Relaxed structures from a DFT study of InAlP2 (P-4m2) with Si on 6.25% of the In sites (6.8×10²⁰ cm⁻³); ordered alloy, periodic array of neutral dopants, at the undoped r2SCAN lattice

They can include metastable forms, forms that only their symmetry keeps from distorting, and reference structures, such as a clean host or a free molecule. Many lattices were held, and may come from another functional.

A doped cell (16 Al, 15 In, 32 P and 1 Si atoms), relaxed in r2SCAN on the undoped crystal's lattice:
64
Lattice="0 0 -11.3876 8.0328 8.0328 5.6938 8.0328 -8.0328 -5.6938" pbc="T T T"
P 8.033 -6.199 -15.673
P 6.048 -4.056 -12.982
P 10.018 -4.056 -12.981
In 4.055 -4.056 -11.386
In 8.033 -4.024 -11.394
In 3.992 -0.001 -11.372
In 12.074 -0.001 -11.372
P 8.033 -6.026 -9.825
P 4.03 -2.023 -9.85
P 8.033 -2.014 -9.839
P 12.034 -2.023 -9.849
P 4.031 2.02 -9.849
P 8.033 2.011 -9.838
P 12.034 2.02 -9.849
Al 2.011 -1.968 -8.589
Al 14.056 -1.968 -8.59
Al 2.011 1.964 -8.589
Al 14.054 1.964 -8.59
Al 6.066 -6.023 -8.488
Al 9.999 -6.023 -8.487
Al 6.028 -2.006 -8.539
Al 10.037 -2.006 -8.538
Al 6.029 2.002 -8.539
Al 10.036 2.001 -8.538
P 2.009 -0.002 -7.251
P 14.058 -0.003 -7.252
P 6.011 -4.003 -7.229
P 10.053 -4.003 -7.227
P 6.02 -0.003 -7.239
P 10.045 -0.002 -7.237
P 6.011 4 -7.228
P 10.054 3.999 -7.228
In 8.032 -4.041 -5.704
In 0 -0.002 -5.691
In 4.011 -0.003 -5.683
In 8.032 -0.001 -5.685
In 12.056 -0.003 -5.683
In 3.978 3.977 -5.692
In 8.032 4.038 -5.705
Si 8.031 8.032 -5.69
P 8.034 6.196 -4.286
P 3.978 -1.988 -4.096
P 8.033 -2.034 -4.136
P 12.087 -1.988 -4.096
P 3.978 1.983 -4.097
P 8.033 2.031 -4.136
P 12.087 1.983 -4.097
Al 6.016 -2.018 -2.844
Al 10.05 -2.018 -2.844
Al 6.016 2.015 -2.845
Al 10.05 2.014 -2.845
P 6 -0.002 -1.553
P 10.067 -0.002 -1.553
P 6.048 4.053 -1.594
P 10.018 4.052 -1.593
P 1.833 -0.001 -1.402
P 14.231 -0.001 -1.404
In 8.033 -0.001 -0.004
In 8.033 4.021 -0.006
In 4.055 4.052 0.002
In 12.011 4.052 0.002
P 8.033 6.023 1.563
Al 6.066 6.02 2.9
Al 9.999 6.02 2.901
